Simulation summary

At the DFT (r2SCAN) level, HoN$_{4}$Pm$_{2}$Tb (P2/m) shows a m*$_{DOS}$ (electrons) of 0.42 m_e, a N$_{C}$ (300 K) of 6.9e+18 cm⁻³, an energy distance from the lowest conduction band to the next of 0.01 eV, a hole mass of 0.48 m_e, a m$_{h}$* (DOS) of 1.0 m_e and an effective valence band density of states (300 K) of 2.5e+19 cm⁻³.
According to DFT (r2SCAN), Ca$_{3}$MnN$_{3}$ (Cmcm) has a m*$_{DOS}$ (electrons) of 1.9 m_e, a N$_{C}$ (300 K) of 6.6e+19 cm⁻³, a ΔE to next CB (same spin) of 0.39 eV, a hole mass of 1.6 m_e, a m$_{h}$* (DOS) of 3.0 m_e and an effective valence band density of states (300 K) of 1.3e+20 cm⁻³.
At the DFT (r2SCAN) level, Tb2S3 (Pnma) shows a m*$_{DOS}$ (electrons) of 0.46 m_e, a N$_{C}$ (300 K) of 7.8e+18 cm⁻³, an energy distance from the lowest conduction band to the next of 0.87 eV, a hole mass of 0.78 m_e, a m$_{h}$* (DOS) of 0.85 m_e and an effective valence band density of states (300 K) of 2e+19 cm⁻³.
At the DFT (r2SCAN) level, K4CrO4(NO3)2 (P21/c) shows a m*$_{DOS}$ (electrons) of 20 m_e, a N$_{C}$ (300 K) of 2.3e+21 cm⁻³, an energy distance from the lowest conduction band to the next of 0.00 eV, a hole mass of 12 m_e, a m$_{h}$* (DOS) of 8.6 m_e and an effective valence band density of states (300 K) of 6.3e+20 cm⁻³.
According to r2SCAN+rVV10, C$_{18}$H$_{14}$Te (C2/c) has a m*$_{DOS}$ (electrons) of 7.4 m_e, a N$_{C}$ (300 K) of 5.1e+20 cm⁻³, an energy distance from the lowest conduction band to the next of 0.00 eV, a hole mass of 3.1 m_e, a m$_{h}$* (DOS) of 3.3 m_e and an effective valence band density of states (300 K) of 1.5e+20 cm⁻³.
At the DFT (r2SCAN) level, NASICON-type AgHf$_{2}$O$_{12}$P$_{3}$ shows a m*$_{DOS}$ (electrons) of 0.76 m_e, a N$_{C}$ (300 K) of 1.7e+19 cm⁻³, an energy distance from the lowest conduction band to the next of 0.67 eV, a hole mass of 4.4 m_e, a m$_{h}$* (DOS) of 7.4 m_e and an effective valence band density of states (300 K) of 5.1e+20 cm⁻³.
According to r2SCAN+U, Ba$_{2}$FeGe$_{2}$O$_{7}$ (P-42$_{1}$m) has a m*$_{DOS}$ (electrons) of 0.45 m_e, a N$_{C}$ (300 K) of 7.6e+18 cm⁻³, a ΔE to next CB (same spin) of 1.28 eV, a m$_{h}$* (DOS) of 25 m_e, an effective valence band density of states (300 K) of 3.1e+21 cm⁻³ and an energy separation to the next valence band of the same spin of 1.49 eV.
At the DFT (r2SCAN) level, AgCaF$_{5}$ (P-1) shows a m*$_{DOS}$ (electrons) of 12 m_e, a N$_{C}$ (300 K) of 1.1e+21 cm⁻³, an energy distance from the lowest conduction band to the next of 0.18 eV, a hole mass of 41 m_e, a m$_{h}$* (DOS) of 22 m_e and an effective valence band density of states (300 K) of 2.6e+21 cm⁻³.
At the DFT (r2SCAN) level, Ba3Ge6O12N2 (P-3) shows a m*$_{DOS}$ (electrons) of 0.42 m_e, a N$_{C}$ (300 K) of 6.7e+18 cm⁻³, an energy distance from the lowest conduction band to the next of 1.93 eV, a hole mass of 3.7 m_e, a m$_{h}$* (DOS) of 3.8 m_e and an effective valence band density of states (300 K) of 1.9e+20 cm⁻³.
At the r2SCAN+rVV10 level, AgBaISe (R-3m) shows a m*$_{DOS}$ (electrons) of 0.36 m_e, a N$_{C}$ (300 K) of 5.4e+18 cm⁻³, an energy distance from the lowest conduction band to the next of 0.41 eV, a hole mass of 1.8 m_e, a m$_{h}$* (DOS) of 2.1 m_e and an effective valence band density of states (300 K) of 7.4e+19 cm⁻³.
At the r2SCAN+rVV10 level, NaPbErCl6 (P-31c) shows a m*$_{DOS}$ (electrons) of 2.5 m_e, a N$_{C}$ (300 K) of 1e+20 cm⁻³, an energy distance from the lowest conduction band to the next of 0.12 eV, a hole mass of 0.82 m_e, a m$_{h}$* (DOS) of 0.77 m_e and an effective valence band density of states (300 K) of 1.7e+19 cm⁻³.
According to r2SCAN+rVV10, TbCsSiS₄ (No. 19) has a m*$_{DOS}$ (electrons) of 3.0 m_e, a N$_{C}$ (300 K) of 1.3e+20 cm⁻³, an energy distance from the lowest conduction band to the next of 0.00 eV, a hole mass of 2.2 m_e, a m$_{h}$* (DOS) of 4.7 m_e and an effective valence band density of states (300 K) of 2.5e+20 cm⁻³.
According to r2SCAN+U, Mg4VO5 (I4/m) has a m*$_{DOS}$ (electrons) of 0.38 m_e, a N$_{C}$ (300 K) of 5.8e+18 cm⁻³, a ΔE to next CB (same spin) of 1.24 eV, a hole mass of 30 m_e, a m$_{h}$* (DOS) of 37 m_e and an effective valence band density of states (300 K) of 5.5e+21 cm⁻³.
According to r2SCAN+U, CrVF6 (R-3) has a m*$_{DOS}$ (electrons) of 25 m_e, a N$_{C}$ (300 K) of 3.1e+21 cm⁻³, a ΔE to next CB (same spin) of 0.66 eV, a separation between the spin-up and spin-down conduction band minima of 1.09 eV, a hole mass of 17 m_e and a m$_{h}$* (DOS) of 22 m_e.
At the DFT (r2SCAN) level, Gd$_{3}$InS$_{6}$ (Pnnm) shows a m*$_{DOS}$ (electrons) of 0.82 m_e, a N$_{C}$ (300 K) of 1.9e+19 cm⁻³, a ΔE to next CB (same spin) of 0.00 eV, a hole mass of 1.6 m_e, a m$_{h}$* (DOS) of 2.7 m_e and an effective valence band density of states (300 K) of 1.1e+20 cm⁻³.
According to r2SCAN+U, B$_{2}$GeNiO$_{6}$ (R-3) has a m*$_{DOS}$ (electrons) of 11 m_e, a N$_{C}$ (300 K) of 9.7e+20 cm⁻³, a ΔE to next CB (same spin) of 0.03 eV, a separation between the spin-up and spin-down conduction band minima of 0.56 eV, a hole mass of 2.1 m_e and a m$_{h}$* (DOS) of 5.6 m_e.